First-principles data

Cr2MnSb3 [P-3m1] (-1% biaxial strain in the (0001) plane) was studied in DFT-PBEsol, where its atomic volume equals 19 A^3/atom.

Within DFT (LDA), InGaN2 [P-4m2] (+0.5% biaxial strain in the (001) plane) is found to have a strain energy of 0.400 meV per atom and an average in-plane stress (tensile positive) of 0.970 GPa.